Relaxed structures from a DFT study of Nb on Ni's site at the 1/2⟨110⟩ edge dislocation in Ni (Fm-3m)

They can include metastable forms and reference structures, such as a clean host or a free molecule. Learned potentials proposed many of the starting structures, and made any amorphous part.

The defect in the dipole's cell (NbNi743, net moment 474.3 μB), relaxed in RPBE with the first 504 atoms held:
744
Lattice="39.1815 0 0 0.065 24.6281 2.177 0 0 8.7077" pbc="T T T"
Ni 5.108 1.244 0.644
Ni 7.734 1.296 0.631
Ni 10.379 1.299 0.629
Ni 13.014 1.258 0.639
Ni 28.683 6.847 0.636
Ni 23.668 6.92 0.636
Ni 26.174 6.865 0.636
Ni 31.193 6.863 0.636
Ni 33.701 6.915 0.635
Ni 21.172 7.009 0.636
Ni 36.202 7.001 0.634
Ni 18.698 7.128 0.649
Ni 38.684 7.111 0.64
Ni 36.464 0.9 0.699
Ni 39.068 1.021 0.682
Ni 2.495 1.144 0.663
Ni 15.633 1.165 0.658
Ni 1.95 7.242 0.672
Ni 16.267 7.271 0.694
Ni 4.35 7.377 0.751
Ni 13.881 7.39 0.792
Ni 6.726 7.414 0.866
Ni 9.112 7.386 0.933
Ni 11.504 7.396 0.901
Ni 17.029 3.124 1.344
Ni 3.725 3.226 1.322
Ni 14.4 3.247 1.309
Ni 6.372 3.305 1.284
Ni 9.052 3.316 1.261
Ni 11.738 3.307 1.273
Ni 32.53 2.794 1.404
Ni 35.106 2.874 1.392
Ni 19.637 2.994 1.37
Ni 37.691 2.981 1.375
Ni 1.107 3.103 1.352
Ni 24.971 8.947 1.364
Ni 27.45 8.913 1.356
Ni 29.931 8.911 1.356
Ni 32.411 8.943 1.363
Ni 22.498 9.021 1.375
Ni 34.887 9.013 1.372
Ni 20.04 9.131 1.393
Ni 37.35 9.117 1.386
Ni 0.614 9.246 1.412
Ni 17.6 9.268 1.424
Ni 3.046 9.382 1.454
Ni 15.171 9.404 1.471
Ni 5.475 9.473 1.51
Ni 12.743 9.474 1.529
Ni 37.196 15.342 1.452
Ni 0.458 15.472 1.48
Ni 2.919 15.581 1.495
Ni 15.308 15.595 1.495
Ni 5.393 15.655 1.505
Ni 7.874 15.692 1.512
Ni 10.355 15.694 1.513
Ni 12.835 15.663 1.506
Ni 7.901 9.487 1.557
Ni 10.321 9.48 1.565
Ni 7.706 5.32 1.839
Ni 10.4 5.315 1.826
Ni 4.979 5.29 1.928
Ni 13.115 5.297 1.888
Ni 18.449 5.08 2.047
Ni 2.304 5.186 2.016
Ni 15.824 5.208 1.991
Ni 26.131 4.813 2.101
Ni 28.675 4.793 2.104
Ni 31.219 4.811 2.102
Ni 23.583 4.872 2.093
Ni 33.765 4.868 2.095
Ni 21.026 4.964 2.076
Ni 36.318 4.956 2.081
Ni 38.884 5.065 2.058
Ni 33.618 11.035 2.101
Ni 36.073 11.129 2.122
Ni 38.519 11.255 2.146
Ni 6.521 23.87 2.143
Ni 9.123 23.899 2.14
Ni 11.729 23.88 2.143
Ni 18.88 11.273 2.152
Ni 1.777 11.389 2.175
Ni 16.441 11.41 2.183
Ni 4.22 11.498 2.208
Ni 13.998 11.509 2.219
Ni 6.668 11.551 2.242
Ni 38.304 17.478 2.225
Ni 1.602 17.592 2.234
Ni 4.101 17.68 2.233
Ni 6.608 17.737 2.232
Ni 11.627 17.743 2.233
Ni 14.134 17.693 2.233
Ni 9.118 17.758 2.233
Ni 35.293 23.446 2.207
Ni 37.903 23.568 2.189
Ni 1.325 23.69 2.171
Ni 16.931 23.709 2.169
Ni 3.924 23.797 2.155
Ni 14.329 23.814 2.152
Ni 9.111 11.559 2.261
Ni 11.552 11.55 2.251
Ni 1.19 1.083 2.85
Ni 16.941 1.103 2.846
Ni 3.801 1.199 2.83
Ni 14.324 1.217 2.825
Ni 6.419 1.277 2.813
Ni 9.055 1.302 2.806
Ni 11.7 1.285 2.81
Ni 29.938 6.85 2.813
Ni 24.92 6.888 2.813
Ni 27.428 6.852 2.813
Ni 32.447 6.885 2.813
Ni 22.418 6.961 2.812
Ni 34.953 6.954 2.812
Ni 19.931 7.065 2.817
Ni 37.446 7.053 2.812
Ni 0.732 7.174 2.829
Ni 17.476 7.196 2.843
Ni 34.812 13.142 2.85
Ni 35.164 0.845 2.885
Ni 37.765 0.959 2.868
Ni 3.156 7.313 2.882
Ni 15.07 7.342 2.914
Ni 37.253 13.266 2.881
Ni 0.512 13.399 2.909
Ni 17.709 13.417 2.911
Ni 2.961 13.516 2.931
Ni 15.26 13.531 2.935
Ni 5.305 19.762 2.947
Ni 7.85 19.805 2.942
Ni 10.393 19.809 2.942
Ni 12.938 19.773 2.947
Ni 5.539 7.412 2.986
Ni 12.693 7.405 3.028
Ni 5.42 13.593 2.951
Ni 7.882 13.627 2.967
Ni 10.342 13.628 2.97
Ni 12.802 13.6 2.956
Ni 36.792 19.465 3.01
Ni 0.195 19.583 2.977
Ni 2.755 19.685 2.958
Ni 15.489 19.701 2.958
Ni 7.917 7.398 3.088
Ni 10.31 7.385 3.107
Ni 7.709 3.316 3.446
Ni 10.396 3.313 3.439
Ni 38.988 3.041 3.541
Ni 18.335 3.058 3.535
Ni 2.413 3.166 3.515
Ni 15.718 3.189 3.505
Ni 5.044 3.275 3.48
Ni 13.074 3.287 3.467
Ni 26.21 8.926 3.536
Ni 28.69 8.908 3.532
Ni 31.171 8.923 3.536
Ni 23.733 8.979 3.546
Ni 33.65 8.973 3.544
Ni 33.817 2.83 3.576
Ni 36.397 2.925 3.561
Ni 21.267 9.072 3.56
Ni 36.121 9.061 3.555
Ni 18.818 9.197 3.583
Ni 38.576 9.179 3.574
Ni 1.832 9.315 3.608
Ni 16.385 9.34 3.623
Ni 35.98 15.273 3.609
Ni 38.416 15.409 3.645
Ni 3.975 21.765 3.647
Ni 6.55 21.832 3.638
Ni 11.697 21.841 3.638
Ni 14.274 21.78 3.647
Ni 9.123 21.859 3.636
Ni 4.26 9.437 3.658
Ni 13.957 9.45 3.677
Ni 6.689 9.487 3.714
Ni 9.111 9.482 3.743
Ni 11.531 9.481 3.729
Ni 1.686 15.53 3.666
Ni 16.54 15.546 3.665
Ni 4.155 15.623 3.677
Ni 14.072 15.634 3.678
Ni 6.633 15.678 3.686
Ni 9.115 15.697 3.69
Ni 11.595 15.683 3.687
Ni 37.983 21.548 3.684
Ni 1.394 21.666 3.663
Ni 9.055 5.318 4.001
Ni 11.751 5.312 4.023
Ni 6.346 5.315 4.052
Ni 14.48 5.262 4.12
Ni 19.742 5.019 4.241
Ni 37.598 5.008 4.248
Ni 0.997 5.125 4.218
Ni 17.145 5.144 4.201
Ni 3.63 5.245 4.156
Ni 24.858 4.838 4.275
Ni 27.404 4.798 4.28
Ni 29.947 4.797 4.28
Ni 32.491 4.835 4.277
Ni 22.306 4.915 4.263
Ni 35.04 4.909 4.266
Ni 32.387 11.005 4.269
Ni 34.847 11.077 4.288
Ni 37.297 11.19 4.31
Ni 0.557 11.322 4.337
Ni 17.661 11.343 4.344
Ni 2.625 23.747 4.339
Ni 5.222 23.839 4.325
Ni 15.63 23.765 4.337
Ni 7.821 23.89 4.318
Ni 10.426 23.895 4.318
Ni 13.029 23.852 4.323
Ni 2.998 11.449 4.368
Ni 5.444 11.532 4.402
Ni 12.774 11.536 4.413
Ni 15.22 11.467 4.377
Ni 7.89 11.559 4.431
Ni 10.331 11.557 4.436
Ni 37.078 17.414 4.389
Ni 0.359 17.538 4.409
Ni 2.849 17.64 4.411
Ni 5.354 17.713 4.409
Ni 12.881 17.723 4.41
Ni 15.385 17.654 4.41
Ni 7.863 17.752 4.409
Ni 10.373 17.755 4.41
Ni 36.598 23.506 4.375
Ni 39.206 23.63 4.357
Ni 39.068 1.021 5.036
Ni 2.495 1.144 5.017
Ni 5.109 1.244 4.998
Ni 15.633 1.165 5.012
Ni 7.734 1.296 4.985
Ni 10.379 1.299 4.983
Ni 13.014 1.258 4.993
Ni 28.683 6.847 4.99
Ni 23.668 6.92 4.989
Ni 26.174 6.865 4.99
Ni 31.193 6.863 4.99
Ni 33.701 6.915 4.989
Ni 21.172 7.009 4.99
Ni 36.202 7.001 4.988
Ni 18.698 7.128 5.003
Ni 38.684 7.111 4.994
Ni 1.95 7.242 5.026
Ni 16.267 7.271 5.048
Ni 36.033 13.2 5.043
Ni 36.464 0.9 5.053
Ni 4.35 7.376 5.105
Ni 13.881 7.39 5.146
Ni 38.473 13.333 5.073
Ni 1.735 13.461 5.097
Ni 16.486 13.479 5.1
Ni 4.189 13.56 5.118
Ni 6.651 13.615 5.137
Ni 9.112 13.63 5.148
Ni 11.572 13.618 5.142
Ni 14.032 13.571 5.123
Ni 1.477 19.636 5.143
Ni 4.031 19.727 5.128
Ni 14.212 19.741 5.128
Ni 6.578 19.788 5.12
Ni 9.122 19.812 5.119
Ni 11.665 19.796 5.121
Ni 6.726 7.414 5.22
Ni 38.089 19.525 5.168
Ni 9.112 7.386 5.287
Ni 11.504 7.395 5.255
Ni 6.372 3.305 5.638
Ni 9.051 3.316 5.615
Ni 11.738 3.307 5.626
Ni 35.106 2.874 5.746
Ni 19.637 2.994 5.724
Ni 37.691 2.981 5.728
Ni 1.107 3.103 5.706
Ni 17.029 3.124 5.698
Ni 3.725 3.226 5.675
Ni 14.4 3.247 5.663
Ni 24.971 8.947 5.717
Ni 27.45 8.913 5.71
Ni 29.931 8.911 5.71
Ni 32.411 8.943 5.716
Ni 22.498 9.021 5.729
Ni 34.887 9.013 5.726
Ni 20.04 9.131 5.746
Ni 37.35 9.117 5.739
Ni 32.53 2.794 5.758
Ni 0.614 9.246 5.765
Ni 17.6 9.268 5.778
Ni 3.046 9.382 5.808
Ni 15.171 9.404 5.825
Ni 37.196 15.342 5.806
Ni 0.458 15.472 5.834
Ni 2.919 15.581 5.849
Ni 15.308 15.595 5.849
Ni 0.1 21.609 5.85
Ni 2.686 21.719 5.832
Ni 15.564 21.736 5.831
Ni 5.263 21.803 5.819
Ni 12.985 21.815 5.818
Ni 7.837 21.851 5.813
Ni 10.41 21.855 5.814
Ni 5.475 9.473 5.864
Ni 7.901 9.487 5.911
Ni 10.321 9.48 5.919
Ni 12.743 9.474 5.883
Ni 5.393 15.655 5.858
Ni 7.874 15.692 5.866
Ni 10.355 15.694 5.867
Ni 12.835 15.663 5.86
Ni 36.681 21.485 5.874
Ni 7.706 5.32 6.193
Ni 10.4 5.315 6.18
Ni 13.115 5.297 6.241
Ni 15.824 5.208 6.345
Ni 4.98 5.29 6.282
Ni 23.583 4.872 6.447
Ni 33.765 4.868 6.449
Ni 21.026 4.964 6.43
Ni 36.318 4.956 6.435
Ni 18.449 5.08 6.401
Ni 38.884 5.065 6.412
Ni 2.304 5.186 6.37
Ni 26.131 4.813 6.455
Ni 28.675 4.793 6.458
Ni 31.219 4.811 6.456
Ni 33.618 11.035 6.455
Ni 36.073 11.129 6.476
Ni 18.88 11.273 6.506
Ni 38.519 11.255 6.5
Ni 1.777 11.389 6.529
Ni 16.441 11.41 6.537
Ni 37.903 23.568 6.542
Ni 1.325 23.69 6.525
Ni 16.931 23.709 6.523
Ni 3.924 23.797 6.508
Ni 14.329 23.814 6.506
Ni 6.521 23.87 6.497
Ni 9.123 23.899 6.494
Ni 11.729 23.88 6.496
Ni 4.22 11.498 6.562
Ni 13.998 11.509 6.572
Ni 6.668 11.551 6.596
Ni 9.111 11.559 6.614
Ni 11.552 11.55 6.605
Ni 38.304 17.478 6.579
Ni 1.602 17.592 6.588
Ni 4.101 17.68 6.587
Ni 6.608 17.737 6.586
Ni 11.627 17.743 6.587
Ni 14.134 17.693 6.587
Ni 9.118 17.758 6.587
Ni 35.293 23.446 6.561
Ni 35.164 0.845 7.239
Ni 37.765 0.959 7.222
Ni 1.19 1.083 7.204
Ni 16.941 1.103 7.2
Ni 3.801 1.199 7.184
Ni 14.324 1.217 7.179
Ni 6.419 1.277 7.167
Ni 9.056 1.302 7.16
Ni 11.699 1.285 7.164
Ni 29.938 6.85 7.167
Ni 24.92 6.888 7.167
Ni 27.428 6.852 7.167
Ni 32.447 6.885 7.167
Ni 22.418 6.961 7.166
Ni 34.953 6.954 7.166
Ni 19.931 7.065 7.171
Ni 37.446 7.053 7.167
Ni 0.732 7.174 7.183
Ni 17.476 7.196 7.197
Ni 3.156 7.313 7.236
Ni 34.812 13.142 7.204
Ni 37.253 13.266 7.235
Ni 15.07 7.342 7.268
Ni 5.539 7.412 7.34
Ni 0.512 13.399 7.263
Ni 17.709 13.417 7.265
Ni 2.961 13.516 7.285
Ni 15.26 13.531 7.289
Ni 5.42 13.593 7.305
Ni 7.882 13.627 7.321
Ni 10.342 13.628 7.324
Ni 12.802 13.6 7.31
Ni 0.195 19.583 7.331
Ni 2.755 19.685 7.312
Ni 15.489 19.701 7.312
Ni 5.305 19.762 7.3
Ni 7.85 19.805 7.296
Ni 10.393 19.809 7.296
Ni 12.938 19.773 7.301
Ni 7.917 7.398 7.442
Ni 12.694 7.405 7.382
Ni 36.792 19.465 7.364
Ni 10.31 7.385 7.461
Ni 5.044 3.275 7.834
Ni 7.709 3.316 7.8
Ni 10.396 3.314 7.793
Ni 13.074 3.287 7.821
Ni 33.817 2.83 7.93
Ni 36.397 2.925 7.915
Ni 38.988 3.041 7.895
Ni 18.335 3.058 7.889
Ni 2.413 3.167 7.869
Ni 15.718 3.19 7.859
Ni 26.21 8.926 7.89
Ni 28.69 8.908 7.886
Ni 31.171 8.923 7.89
Ni 23.733 8.979 7.9
Ni 33.65 8.973 7.898
Ni 21.267 9.072 7.914
Ni 36.121 9.061 7.909
Ni 18.818 9.197 7.937
Ni 38.576 9.179 7.928
Ni 1.832 9.315 7.962
Ni 16.385 9.34 7.977
Ni 4.26 9.437 8.012
Ni 13.957 9.45 8.031
Ni 35.98 15.273 7.963
Ni 38.416 15.409 7.999
Ni 1.686 15.53 8.02
Ni 16.54 15.546 8.019
Ni 4.155 15.623 8.031
Ni 14.072 15.634 8.032
Ni 6.633 15.678 8.04
Ni 9.115 15.697 8.045
Ni 11.595 15.683 8.042
Ni 37.984 21.548 8.038
Ni 1.394 21.666 8.017
Ni 3.975 21.765 8.001
Ni 6.55 21.832 7.992
Ni 11.697 21.841 7.992
Ni 14.274 21.78 8.001
Ni 9.123 21.859 7.99
Ni 6.689 9.487 8.068
Ni 9.111 9.482 8.098
Ni 11.531 9.481 8.083
Ni 6.346 5.315 8.406
Ni 9.054 5.318 8.355
Ni 11.751 5.312 8.377
Ni 3.63 5.245 8.51
Ni 14.48 5.262 8.474
Ni 24.858 4.838 8.629
Ni 27.404 4.798 8.634
Ni 29.947 4.797 8.635
Ni 32.491 4.835 8.631
Ni 22.306 4.915 8.617
Ni 35.04 4.909 8.62
Ni 19.742 5.019 8.595
Ni 37.598 5.008 8.602
Ni 0.997 5.125 8.572
Ni 17.145 5.144 8.556
Ni 32.387 11.005 8.623
Ni 34.847 11.077 8.642
Ni 37.297 11.19 8.664
Ni 0.557 11.322 8.691
Ni 17.661 11.343 8.698
Ni 2.998 11.449 8.722
Ni 15.22 11.467 8.731
Ni 37.078 17.414 8.743
Ni 36.598 23.506 8.729
Ni 39.206 23.63 8.711
Ni 2.625 23.747 8.694
Ni 5.222 23.839 8.679
Ni 15.63 23.765 8.691
Ni 7.821 23.89 8.672
Ni 10.426 23.895 8.672
Ni 13.029 23.852 8.677
Ni 5.444 11.532 8.757
Ni 12.774 11.536 8.767
Ni 7.89 11.559 8.785
Ni 10.331 11.557 8.79
Ni 0.359 17.538 8.763
Ni 2.85 17.64 8.765
Ni 5.354 17.713 8.763
Ni 12.881 17.723 8.764
Ni 15.385 17.654 8.764
Ni 7.863 17.752 8.763
Ni 10.373 17.755 8.764
Ni 36.033 13.2 9.397
Ni 38.473 13.333 9.427
Ni 1.735 13.461 9.452
Ni 16.486 13.479 9.454
Ni 4.189 13.56 9.472
Ni 6.651 13.615 9.491
Ni 9.112 13.63 9.502
Ni 11.572 13.618 9.496
Ni 14.032 13.571 9.477
Ni 38.089 19.525 9.522
Ni 1.477 19.636 9.497
Ni 4.031 19.727 9.482
Ni 14.212 19.741 9.482
Ni 6.578 19.788 9.475
Ni 9.121 19.812 9.473
Ni 11.665 19.796 9.475
Ni 36.681 21.485 10.228
Ni 0.1 21.609 10.204
Ni 2.686 21.719 10.186
Ni 15.564 21.736 10.185
Ni 5.263 21.803 10.173
Ni 12.985 21.815 10.173
Ni 7.837 21.851 10.168
Ni 10.41 21.855 10.168
Ni 26.06 0.732 0.716
Ni 28.666 0.707 0.721
Ni 31.267 0.728 0.721
Ni 23.458 0.807 0.707
Ni 33.867 0.798 0.715
Ni 20.856 0.914 0.694
Ni 18.246 1.04 0.678
Ni 24.807 2.798 1.399
Ni 27.382 2.752 1.405
Ni 29.956 2.753 1.406
Ni 22.226 2.884 1.387
Ni 25.064 15.113 1.358
Ni 32.338 15.125 1.354
Ni 22.639 15.216 1.412
Ni 34.766 15.209 1.409
Ni 20.212 15.359 1.454
Ni 17.769 15.489 1.48
Ni 28.701 17.213 1.939
Ni 26.328 17.145 1.953
Ni 31.09 17.188 1.997
Ni 23.773 11.037 2.106
Ni 26.234 10.984 2.086
Ni 28.697 10.968 2.076
Ni 31.157 10.985 2.084
Ni 21.321 11.14 2.126
Ni 23.955 17.224 2.114
Ni 33.466 17.218 2.108
Ni 35.862 17.345 2.19
Ni 21.555 17.363 2.194
Ni 19.11 17.494 2.224
Ni 16.631 17.606 2.232
Ni 27.405 23.311 2.226
Ni 30.049 23.302 2.228
Ni 24.769 23.362 2.214
Ni 32.682 23.353 2.225
Ni 22.15 23.459 2.2
Ni 19.534 23.587 2.186
Ni 27.481 13.034 2.793
Ni 29.922 13.04 2.791
Ni 25.033 13.061 2.82
Ni 32.367 13.066 2.816
Ni 27.362 0.712 2.894
Ni 29.975 0.72 2.904
Ni 24.759 0.764 2.888
Ni 32.57 0.759 2.897
Ni 22.151 0.864 2.882
Ni 19.549 0.977 2.864
Ni 22.586 13.146 2.853
Ni 20.149 13.282 2.885
Ni 20.6 19.481 3.003
Ni 18.037 19.6 2.975
Ni 34.164 19.349 3.073
Ni 23.238 19.365 3.064
Nb 26.012 19.271 3.198
Ni 28.756 19.285 3.216
Ni 31.47 19.286 3.171
Ni 26.285 15.097 3.509
Ni 28.704 15.112 3.479
Ni 31.125 15.112 3.505
Ni 28.668 2.747 3.584
Ni 23.519 2.837 3.571
Ni 26.095 2.769 3.58
Ni 31.243 2.769 3.583
Ni 20.933 2.937 3.557
Ni 23.851 15.146 3.559
Ni 33.552 15.156 3.559
Ni 21.427 15.287 3.611
Ni 18.992 15.426 3.646
Ni 32.75 21.324 3.745
Ni 22.046 21.442 3.705
Ni 24.665 21.352 3.741
Ni 35.377 21.425 3.711
Ni 19.44 21.568 3.683
Ni 16.852 21.686 3.663
Ni 27.415 21.313 3.78
Ni 30.085 21.289 3.768
Ni 27.518 17.202 4.137
Ni 29.904 17.202 4.13
Ni 32.279 17.186 4.228
Ni 25.003 11.005 4.273
Ni 27.465 10.973 4.257
Ni 29.926 10.974 4.255
Ni 22.546 11.084 4.293
Ni 20.099 11.205 4.316
Ni 25.115 17.134 4.251
Ni 22.751 17.289 4.334
Ni 34.659 17.275 4.332
Ni 20.334 17.43 4.39
Ni 17.873 17.553 4.407
Ni 26.083 23.329 4.398
Ni 28.758 23.328 4.418
Ni 31.373 23.325 4.406
Ni 23.434 23.429 4.394
Ni 33.989 23.396 4.394
Ni 20.837 23.525 4.371
Ni 18.23 23.65 4.355
Ni 18.245 1.041 5.033
Ni 26.258 13.043 4.983
Ni 28.7 13.04 4.965
Ni 31.143 13.048 4.978
Ni 23.809 13.096 5.015
Ni 33.59 13.097 5.01
Ni 21.368 13.213 5.046
Ni 26.06 0.73 5.065
Ni 28.662 0.701 5.073
Ni 31.272 0.732 5.079
Ni 23.461 0.802 5.06
Ni 33.867 0.798 5.069
Ni 20.853 0.915 5.051
Ni 18.93 13.351 5.076
Ni 16.761 19.653 5.143
Ni 21.915 19.42 5.203
Ni 35.486 19.404 5.213
Ni 19.323 19.543 5.165
Ni 24.571 19.296 5.316
Ni 32.81 19.307 5.302
Ni 27.432 19.289 5.422
Ni 30.1 19.284 5.376
Ni 22.228 2.881 5.741
Ni 25.07 15.101 5.727
Ni 27.492 15.112 5.67
Ni 29.912 15.113 5.664
Ni 32.337 15.124 5.708
Ni 29.954 2.75 5.76
Ni 24.807 2.797 5.753
Ni 27.382 2.751 5.758
Ni 22.642 15.216 5.764
Ni 34.765 15.208 5.763
Ni 20.213 15.358 5.808
Ni 17.769 15.489 5.834
Ni 18.146 21.628 5.849
Ni 26.027 21.278 5.914
Ni 31.421 21.299 5.938
Ni 23.355 21.38 5.901
Ni 34.065 21.367 5.904
Ni 20.742 21.505 5.871
Ni 28.756 21.296 5.958
Ni 26.319 17.197 6.334
Ni 28.71 17.214 6.293
Ni 31.093 17.189 6.35
Ni 26.234 10.984 6.441
Ni 28.696 10.971 6.43
Ni 31.157 10.984 6.437
Ni 23.773 11.038 6.46
Ni 21.321 11.141 6.48
Ni 23.941 17.212 6.471
Ni 33.467 17.216 6.461
Ni 35.862 17.345 6.544
Ni 21.551 17.361 6.547
Ni 19.533 23.588 6.541
Ni 19.109 17.495 6.579
Ni 16.632 17.607 6.586
Ni 24.768 23.349 6.56
Ni 27.402 23.297 6.57
Ni 30.061 23.312 6.592
Ni 32.683 23.354 6.579
Ni 22.143 23.463 6.559
Ni 27.479 13.04 7.147
Ni 29.922 13.04 7.144
Ni 27.361 0.711 7.249
Ni 24.76 0.762 7.243
Ni 22.16 0.854 7.231
Ni 19.552 0.976 7.218
Ni 25.033 13.06 7.179
Ni 32.367 13.065 7.17
Ni 22.588 13.15 7.208
Ni 20.149 13.282 7.238
Ni 29.965 0.708 7.252
Ni 32.569 0.759 7.252
Ni 18.042 19.6 7.329
Ni 34.157 19.348 7.428
Ni 23.218 19.354 7.424
Ni 20.617 19.483 7.36
Ni 26.004 19.286 7.526
Ni 31.445 19.288 7.53
Ni 28.786 19.284 7.577
Ni 28.707 15.111 7.836
Ni 28.669 2.745 7.936
Ni 23.518 2.836 7.924
Ni 26.095 2.769 7.933
Ni 31.241 2.766 7.936
Ni 20.934 2.936 7.909
Ni 26.284 15.112 7.866
Ni 31.125 15.113 7.858
Ni 23.854 15.157 7.92
Ni 33.552 15.156 7.913
Ni 21.429 15.287 7.965
Ni 18.993 15.426 8
Ni 19.443 21.568 8.037
Ni 16.853 21.685 8.016
Ni 24.694 21.32 8.077
Ni 27.379 21.277 8.105
Ni 30.086 21.293 8.133
Ni 32.747 21.323 8.098
Ni 22.051 21.441 8.063
Ni 35.376 21.424 8.065
Ni 27.518 17.202 8.464
Ni 29.904 17.202 8.489
Ni 25.003 11.005 8.627
Ni 27.465 10.973 8.609
Ni 29.927 10.973 8.608
Ni 22.545 11.084 8.646
Ni 25.135 17.188 8.567
Ni 32.28 17.187 8.581
Ni 20.099 11.205 8.669
Ni 22.758 17.286 8.694
Ni 34.66 17.275 8.686
Ni 20.338 17.43 8.745
Ni 26.085 23.335 8.733
Ni 23.462 23.4 8.737
Ni 33.989 23.396 8.747
Ni 20.839 23.523 8.726
Ni 18.231 23.65 8.709
Ni 17.874 17.553 8.761
Ni 28.722 23.295 8.758
Ni 31.373 23.325 8.763
Ni 26.257 13.043 9.335
Ni 28.704 13.031 9.317
Ni 31.145 13.048 9.332
Ni 23.807 13.096 9.369
Ni 33.59 13.097 9.364
Ni 21.367 13.212 9.4
Ni 18.93 13.351 9.43
Ni 19.325 19.542 9.518
Ni 16.762 19.653 9.495
Ni 24.608 19.313 9.628
Ni 21.925 19.419 9.567
Ni 35.486 19.404 9.565
Ni 27.381 19.275 9.706
Ni 30.097 19.282 9.744
Ni 32.81 19.307 9.654
Ni 27.506 15.084 10.017
Ni 29.916 15.113 10.019
Ni 23.375 21.374 10.248
Ni 20.744 21.503 10.226
Ni 18.146 21.628 10.203
Ni 26.035 21.311 10.269
Ni 28.721 21.277 10.302
Ni 31.421 21.297 10.293
Ni 34.065 21.367 10.257
